At the HSE06 ΔSCF on r2SCAN geometries level, a beryllium–lithium defect pair (Be_Ga–Li_i) in GaAs (charge 0, atom: Be with 4 As at 2.24 to 2.35 Å and 1 Li at 2.41 Å, part of the defect) (remark: such values missed their lab check, which had only other elements; one k-point can split like atoms by about 0.3 eV) shows a Be 1s binding energy minus that of beryllium substituting for gallium in charge state -1 of 0.46 eV. At the PBEsol ΔSCF on r2SCAN geometries level, a beryllium–oxygen defect pair (Be_Si–O_i) in 4H-SiC (4H polytype, charge -2, on the Si site with 4 C at 1.89 to 1.90 Å, atom: Be with 1 O at 1.53 Å and 3 C at 1.86 to 1.87 Å, part of the defect) (remark: such values missed their lab check, which had only other elements) shows a Be 1s binding energy minus that of beryllium substituting for silicon in charge state -2 of -0.05 eV.